Computed values

Crystal	Space group	Functional	Minimum optical phonon frequency ω_min at the Γ point (imaginary modes negative) [cm⁻¹]	Average lattice thermal conductivity at 300 K [W/(m·K)]	Average κL at 300 K (isotopically pure) [W/(m·K)]
Al₂GaSb₃	C222	r²SCAN	61.90	37.65	38.38
ordered Sn₀.₂₅Si₀.₇₅O₂	P2/m	r²SCAN	180.6	31.66	32.63